DFT results

When InMg₂Sc (P4/mmm) is calculated with r2SCAN, the V/N is 22.0 Å3/atom.

When Ba2IrH5 (I4mm) is calculated with SOGGA, the K0 is 39 GPa.

When magnesium metavanadate (C2/m) (uniaxially strained by -2.4% along [100]) is calculated with GW (G₀W₀@HSE06) (remark: doubtful: a label or description may not fit the structure that was computed), the calculated smallest valence-to-conduction band gap at the same k-point is 5.433 eV.

We ran PET-OMAD-S (machine-learned potential) on Al₂Ga₂N₃P (Pmm2) and found that its shear modulus (VRH average) is 72.10 GPa, its Young's modulus E in the Hill approximation is 185.9 GPa, its isotropic Poisson ratio (VRH) is 0.289, its empirically predicted hardness HV is 10.89 GPa, its polycrystalline longitudinal sound velocity is 7.493 km s⁻¹ and its polycrystalline transverse sound velocity is 4.081 km s⁻¹.

When Ba2Li3Al (Cm) is calculated with PBEsol+D3(BJ), the calculated electronic band gap is 0.00 eV.

We ran MS2 on Ba₂PbS₂SrTe₂ (P2/m) (remark: doubtful: the cell and its end members may not have kept one structure) and found that its mixing energy relative to Ba₂SrPbTe₄ and Ba₂SrPbS₄ in the P2/m structure is 71.73 meV per atom.

When Sc3InS (Pm-3m) is calculated with WC, the electronic DOS in a window of about ±0.2 eV centered on the Fermi energy is 0.550 states/eV per atom.

We ran PBEsol on ordered Cd₀.₈Zn₀.₂S (I-4m2) and found that its elastic constant C13 is 57.09 GPa, its elastic constant C33 is 81.68 GPa, its elastic constant C44 is 28.45 GPa, its isotropic Poisson ratio (VRH) is 0.360, its polycrystalline longitudinal sound velocity is 4.365 km s⁻¹ and its polycrystalline transverse sound velocity is 2.042 km s⁻¹.

We ran PBEsol on InPt₂Sn (P4/mmm) (using the Rh₂InSn cell parameters) and found that its electronic DOS in a window of about ±0.2 eV centered on the Fermi energy is 0.317 states/eV per atom, its mean magnitude of the group velocity on the Fermi surface is 8.866 10⁵ m/s, its ħω_p (directional average) is 7.006 eV, its Drude plasma frequency for light polarized in the basal plane is 6.649 eV, its c-axis Drude plasma frequency is 7.671 eV and its directionally averaged resistivity–mean free path product is 10.12 10⁻¹⁶ Ω m².

When CaSbS2Br (C2/m) is calculated with rev-vdW-DF2, the V/N is 26.5 Å3/atom.

When MoPtAl2 (P4/mmm) is calculated with HSE06, the K0 is 197 GPa.

We ran r2SCAN on FH₃K₂Mg (Immm) (pressurized to 3 GPa) and found that its total (electronic + ionic) dielectric constant is 6.1.